AlHfTaO6 (space group P4_2nm, tetragonal) by mBJ => electron effective mass m* 1.51 m_0